Computed values

| formula | space group | system | functional | remark | result |
|---|---|---|---|---|---|
| amorphous Ga-Zn oxide (Ga:Zn = 5:1) | - | O atom (of a hydroxyl; neighbours Ga at 1.86 Å (which has 4 O), Ga at 2.04 Å (5 O); H at 1.007 Å; 1.01 Å from the defect) at interstitial H (charge +1; as a hydroxyl; nearest metals Ga at 2.3 Å, Ga at 2.5 Å, Zn at 2.6 Å, Ga at 2.6 Å and Zn at 3.1 Å) | r2SCAN with a full core hole | such values missed their lab check; a learned potential made the glass | O K-edge NEXAFS onset shift referenced to the same atom without the defect 1.72 eV; O K-edge absorption centroid shift relative to the same atom without the defect 1.29 eV |
| transformation of HCl plus Al(OH)2(NH2)(H2O) into NH3 plus AlCl(OH)2(H2O) under aqueous conditions | - | 1 M undissociated species in pure water, implicit solvent only | r2SCAN-D4/SMD//B3LYP-D4 | checked against only a few measurements | ΔG of reaction (25 °C) -11.4 kJ/mol |
| the gas-phase protolysis InH(CH3)2 + H2 → InH2(CH3) + CH4 | - | - | r2SCAN-D4//ωB97X-D3(BJ) | the same calculation in ωB97M-V missed its lab check on activation energies | ΔH‡(298 K) relative to separated reactants on the singlet surface 122.9 kJ/mol |
| O interstitial at SiO2/4H-SiC interfaces on the two polar faces | - | 4.9 Å from interface 2 into the 4H-SiC, C-face (000-1) 4H-SiC in contact with SiO2, 1×C + 2×Si bonds for Q = +2, 3×Si bonds for Q = -2 | TASK | one site in one model; one charge is only metastable; the same calculation in HSE06 missed its lab check | position of the +2/+1 charge transition level relative to the valence-band maximum of 4H-SiC -0.46 eV; position of the +1/0 charge transition level relative to the valence-band maximum of 4H-SiC -0.30 eV; position of the 0/-1 charge transition level relative to the valence-band maximum of 4H-SiC 3.21 eV |
| reaction Ni(CH2CHCH2)(Cp)* → Ni(CH2CHCH)(Cp)* + H* on Ni-terminated δ-Ni2Si(100) (axes b < a < c) precovered with 1.9 CH2CHCH2 per nm² | - | surface cell area 1.05 nm² | rev-vdW-DF2 | this method missed its lab check on clean surfaces' barriers; the layer rearranges into a higher form than its reference, and a lower one may exist | apparent activation barrier, referenced to the gas-phase reactant -1.29 eV |
| Si0.5Ge0.5(100)-(2×1):H surface with one H bonded to each dimer atom | - | recoil ejection of Si from the surface, kick along the outward normal to the Si atom, which has 3 Si-Ge and 1 Si-Si bonds to the surface and lies 2.69 Å below the highest atom, 1.22 nm² cell at 0 K | r2SCAN+rVV10 on r2SCAN geometries | not checked against measurements | neutral Si removal energy at frozen geometry 8.68 eV |
| freestanding (0001)-oriented α-Al2O3 (corundum structure, R-3c) film 7 cation layers thick | - | hkl for a, b, c = 4.8, 4.8, 13.0 Å, (2×2) lateral supercell, no adsorbates, 1 In_Al in each 78 Å² surface cell, dopants mid-film | one-shot HSE06 on r2SCAN+rVV10 orbitals and geometries | not checked against measurements | solution energy (taking up bixbyite In2O3 and giving off corundum) 1.444 eV per In |
| water-induced rupture of the Ge–Ge bond in the model germanium cluster GeH(GeH3)2-GeH3 with the aid of NH3 in aqueous medium | - | 3 additional explicit water molecules, 1 M etchant, direct pathway without adduct formation | ωB97M-V/SMD//B3LYP-D4 | this method missed its lab check; ωB97M-V's barriers for Ge and SiGe are far above those from measured etch rates | Gibbs free energy of activation ΔG‡ at 25 °C for the greatest climb from the reactants or any previously reached minimum 148.2 kJ/mol; log10 k (Eyring, per bond, k in s⁻¹, 25 °C, 1 M etchant) -13.2; per-bond log_10(k_TST/L mol⁻¹ s⁻¹) at 25 °C in the dilute limit -13.2 |
| thermal ALD of RhAl on Al/Rh-terminated RhAl(110) from Rh(acac)3, then Al(CH3CH(CH2)CH3)3 | - | doses: 10 Pa for 2 s then 100 Pa for 10 s, with 5 s purges, acac: acetylacetonate | a mean-field microkinetic model on r2SCAN+rVV10//rev-vdW-DF2 (worse than guessing on published processes) | this model missed its lab check; the model has no sink for the precursor's carbon, so any that stays limits growth; the cycles deposit an excess of the co-reactant's metal, with solid Al2O3 favoured; the co-reactant alone keeps depositing its own metal; not yet steady | net per-cycle Al growth at 400 °C 130 atoms/nm²; net per-cycle Rh growth at 400 °C 0.00 atoms/nm² |
| amorphous Si3N4 surface carrying 4.3 × 10¹⁴ NH2/cm² and 4.3 × 10¹⁴ NH/cm² | - | band of the N-H stretch of NH bonded to two Si (one mode per cell) at the reacting site before the step N-H* + Hf(NMe2)4 → N-Hf(NMe2)3* + HNMe2, cell area 1.2 nm² | GGA-PBEsol | such values missed their lab check in r2SCAN+rVV10; one small patch, and a learned potential made the glass | harm. freq. 3465 cm-1 |
| rutile titania | P42/mnm | titanium-site technetium (TcTi), charge +2, spin 1/2, about C2 symmetry, nucleus: Tc with 6 O at 1.74 to 2.12 Å, part of the defect and with the most spin | PBEsol on HSE06 geometries | not checked against measurements | eQV_zz/h for the technetium-99 nucleus -55.7 MHz |
| HfSiO4 | I41/amd | Y on Hf's site next to a vacancy of O, charge 0, spin 1/2, about Cs symmetry, nucleus: Hf with 7 O at 2.06 to 2.24 Å, 3.14 Å from the atom with the most spin | r2SCAN on HSE06 geometries | this charge is never the stable one | Voronoi spin population of the atom 0.038 electrons |
| tin on the indium site with added fluorine near the interface of a-HfO2 on a-In2O3 | - | 3.0 angstroms inside the In2O3 (amorphous) from interface 1 | HSE | one site in one model | net spin magnetic moment in charge state 0 0.00 μ_B |
| Ta(110) with 7.3×10¹⁴ cm⁻² F adsorbed on the terrace | - | etch step *TaF2 + *F → TaF3(g) (the Ta is an adatom, and takes F from the terrace), 1.23 nm² surface cell | r2SCAN+rVV10 | not checked against measurements; a structure isn't fully relaxed | reaction energy with the separated products as the final state 4.30 eV; desorption energy of the product molecule 3.48 eV; negative of the adsorption energy of the gaseous product in its most stable adsorbed form found 3.60 eV |
| N vacancy close to the GaN(0001)/HfO2 interface | - | 0.9 Å into the GaN from interface 2, the N face, (000-1), of GaN against HfO2, at a site bonded to 3 Ga + 1 Hf, Fermi level at the VBM of GaN, against N2 molecules | r²SCAN | one site in one model; the defect moves or rebonds away from this site; includes a wider rearrangement of the stack; not checked against measurements | formation energy of the defect with charge q = +3 -3.34 eV; formation energy of the defect with charge q = +2 -0.90 eV |
| Mn-doped rocksalt ZnO with 8.33% of the cation sites substituted | - | cell and ions relaxed to zero stress, single Zn44Mn4O48 SQS cell | LDA | not checked against measurements | lattice constant a 4.224 angstrom |